First-principles data

Q: What does transition-state theory on r2SCAN+rVV10 give for the reaction O-H* + SbI3 → O-SbI2* + HI (first ligand exchange) on α-cristobalite SiO2(101) with 4.9 single silanols per nm² (1.63 nm² cell) (remark: this method missed its lab check on barriers; a higher saddle may lie on the way; the products lie above the transition state)?
A: The log10 of the rate in s⁻¹ per unoccupied site for gas-phase reactant at 1 Torr crossing the barrier at 100 °C is -1.9, the log10 of the rate in s⁻¹ per unoccupied site for gas-phase reactant at 1 Torr crossing the barrier at 200 °C is -1.7, the log10 of the rate in s⁻¹ per unoccupied site for gas-phase reactant at 1 Torr crossing the barrier at 300 °C is -1.5, the log10 of the rate in s⁻¹ per unoccupied site for gas-phase reactant at 1 Torr crossing the barrier at 400 °C is -1.3, the log10 of the rate coefficient in s⁻¹ for crossing the barrier out of the adsorbed state at 100 °C is 1.4 and the log10 of the rate coefficient in s⁻¹ for crossing the barrier out of the adsorbed state at 200 °C is 3.6.

Task: estimate the transition-state theory on rev-vdW-DF2//r2SCAN+rVV10 result for the reaction NH3(g) + CH3* → NH2* + CH4(g) (exchange with a surface group; the molecule's H atom bonds to the surface group's C atom, and the rest of the molecule stays on the surface) at a surface Ga atom on otherwise hydrogen-passivated GaN(0001) with an in-plane strain of −1.5% (0.75 ML H coverage, H on an adjacent Ga, 1.02 nm² surface cell) (remark: not checked against measurements).
Answer: log10 of the rate in s⁻¹ per unoccupied site for gas-phase reactant at 1 Torr crossing the barrier at 700 °C 3.3, log10 of the rate in s⁻¹ per unoccupied site for gas-phase reactant at 1 Torr crossing the barrier at 900 °C 3.1, log10 of the rate in s⁻¹ per unoccupied site for gas-phase reactant at 1 Torr crossing the barrier at 1100 °C 3.0, log10 of the rate coefficient in s⁻¹ for crossing the barrier out of the adsorbed state at 700 °C 6.2, log10 of the rate coefficient in s⁻¹ for crossing the barrier out of the adsorbed state at 900 °C 7.4 and log10 of the rate coefficient in s⁻¹ for crossing the barrier out of the adsorbed state at 1100 °C 8.2